Computed values

r²SCAN+rVV10 run on Sc2C in P-3m1, Co-on-Sc substitution, on 1 of 18 sublattice sites finished: average DOS within approximately ±0.4 eV of the Fermi level = 0.693 states/eV per atom
r2SCAN meta-GGA run on YNiCu in Pmma, neutral Ni vacancy, 24-atom host supercell finished: average DOS within approximately ±0.4 eV of the Fermi level = 0.640 states/eV per atom
HSE06 hybrid DFT run on Pd2AuSi4 in R-3m, neutral antisite Si on the Au sublattice, 28-atom host supercell finished: average DOS within approximately ±0.4 eV of the Fermi level = 0.251 states/eV per atom
GFN1-xTB (tight binding) run on SnGe8C in Cm, neutral Ge interstitial, 30-atom host supercell finished: average DOS within approximately ±0.4 eV of the Fermi level = 0.292 states/eV per atom
AM05 run on Ni3Si in Pm-3m, Li-on-Ni substitution, on 1 of 24 sublattice sites finished: average DOS within approximately ±0.4 eV of the Fermi level = 0.536 states/eV per atom
optB86b-vdW run on SrNb5O8 in P4/m, Ta-on-Nb substitution (4-fold site), on 1 of 10 sublattice sites finished: average DOS within approximately ±0.4 eV of the Fermi level = 0.206 states/eV per atom
r2SCAN meta-GGA run on Pt5AgZn6 in Cmmm finished: average DOS within approximately ±0.4 eV of the Fermi level = 0.219 states/eV per atom
HSE06 hybrid DFT run on Hf6Zr2CN7 in Pmmm, O-on-N substitution (site 5 of 5), on 1 of 14 sublattice sites finished: average DOS within approximately ±0.4 eV of the Fermi level = 0.243 states/eV per atom
r²SCAN+SOC run on PdZrWSe6, neutral antisite W on the Se sublattice (site 3 of 6) in a sheet, 27-atom host supercell finished: average DOS within approximately ±0.4 eV of the Fermi level = 0.281 states/eV per atom
HISS run on LaPtGeSi in P21/m, As-on-Ge substitution, on 1 of 8 sublattice sites finished: average DOS within approximately ±0.4 eV of the Fermi level = 0.259 states/eV per atom
HSE06 hybrid DFT run on Zr3FeN in Cmcm, Al-on-Fe substitution, on 1 of 6 sublattice sites finished: average DOS within approximately ±0.4 eV of the Fermi level = 0.447 states/eV per atom
SOGGA run on W3MoC2 in P2/m, neutral interstitial H atom, 36-atom host supercell finished: average DOS within approximately ±0.4 eV of the Fermi level = 0.505 states/eV per atom
r²SCAN+SOC run on Zr5Pb3 in P63/mcm, Sc-on-Zr substitution (8-fold site), on 1 of 20 sublattice sites finished: average DOS within approximately ±0.4 eV of the Fermi level = 0.665 states/eV per atom
AM05 run on hexagonal Ni3N finished: average DOS within approximately ±0.4 eV of the Fermi level = 0.722 states/eV per atom
TASK run on hexagonal ZrO in P-62m, Pt-on-Zr substitution (3-fold site), Pt doping level: 5.56% finished: average DOS within approximately ±0.4 eV of the Fermi level = 0.118 states/eV per atom
AM05 run on NbRhP in Pnma, neutral antisite Nb on the Rh sublattice, 24-atom host supercell finished: average DOS within approximately ±0.4 eV of the Fermi level = 0.557 states/eV per atom
HSE06 hybrid DFT run on Hf4Co7Ge3Si3 in R3m finished: average DOS within approximately ±0.4 eV of the Fermi level = 0.413 states/eV per atom
BEEF-vdW run on Sr4Zn3Ga in Pmm2, neutral Sr vacancy (next to 2 Ga and 5 Zn), 32-atom cell finished: average DOS within approximately ±0.4 eV of the Fermi level = 0.813 states/eV per atom
vdW-DF2 run on Zr3O in P6322 finished: average DOS within approximately ±0.4 eV of the Fermi level = 0.725 states/eV per atom
r²SCAN+rVV10+SOC run on V2Al3 in P4/m finished: average DOS within approximately ±0.4 eV of the Fermi level = 0.632 states/eV per atom
DFT (PBEsol) run on Ca6Sc2N2Bi3Sb in C2 finished: average DOS within approximately ±0.4 eV of the Fermi level = 0.088 states/eV per atom, Ca3ScNSb2–Ca3ScNBi2 mixing energy (Immm endmembers as reference) = 0.843 meV atom⁻¹
HSE06 hybrid DFT run on Sc3PtAu2In3 in P31m, Cu-on-Au substitution, on 1 of 6 sublattice sites finished: average DOS within approximately ±0.4 eV of the Fermi level = 0.324 states/eV per atom
r2SCAN meta-GGA run on NbW3S4Te4 in Pm finished: average DOS within approximately ±0.4 eV of the Fermi level = 0.368 states/eV per atom
DFT-LDA run on In3GaP2Sb2 in Pm finished: average DOS within approximately ±0.4 eV of the Fermi level = 0.122 states/eV per atom